DFT results

When an Au_Br× center in Ca₂AuO₂Br in R-3m (24-atom cell, chemical potentials of the pure elements) is calculated with hybrid DFT (HSE06) (remark: doubtful: it includes the strain energy of another functional's geometry), the energy of formation is 3.42 eV.